WRu3Al2 (space group P4/mmm, #123) ((100) in-plane biaxial strain of -2%) was studied in PET-OMat-S (machine-learned potential), where its lowest optical phonon at the zone centre (negative if imaginary) equals 104.5 cm⁻¹.
Within r2SCAN+rVV10, TiSnPtSe6 (space group P3m1, #156) is found to have an energy of formation of -0.7 eV/atom.
Within HISS, BeHg3S4 (space group I-42m) (+0.5% biaxial strain in the (001) plane) is found to have a calculated smallest direct gap of 1.861 eV, an energy relative to the unstrained cell of 0.266 meV/atom and a mean in-plane stress, positive in tension of 0.388 GPa.
Within DFT (r2SCAN), In2MnHgF6 (space group Fm-3m, #225) is found to have a hole mass (harmonic mean over directions) of 2.032 m_e and a largest spin moment on one atom of 2.688 μB.
Within hybrid DFT (HSE06), FrRbTiCl6 (space group F-43m) is found to have a Poisson's ratio (Hill average) of 0.288, a longitudinal speed of sound in a polycrystal of 2.181 km/s, a transverse speed of sound in a polycrystal of 1.190 km/s and an elastic Debye temperature of 124.8 K.
In3GaAl2P6 (space group P3m1, #156) was studied in DFT (PBEsol), where its mean electron mass equals 0.13 m_e.
CdInAsS (space group R3m, #160) was studied in MACE-MPA-0 (machine-learned potential), where its shear modulus (Hill average) equals 19.50 GPa, its Young's modulus (Hill average) equals 52.09 GPa, its elastic constant C11 equals 80.70 GPa, its elastic constant C12 equals 37.81 GPa, its elastic constant C13 equals 34.79 GPa and its elastic constant C33 equals 101.8 GPa.
Within DFT (r2SCAN), Zr2CuGe (space group P4/mmm) is found to have a volume of 18 Å³/atom.